Simulation summary

crystal & space group & system & theory & energy width W of the d bands nearest the Fermi level [eV] & dominant hopping parameter t for the frontier d bands [eV] & energy spread of the frontier d-orbital levels [eV] \\
\hline
Li2VCl6 & R-3 & bands: r2scan & r²SCAN & 0.33 & 0.036 & 0.02 \\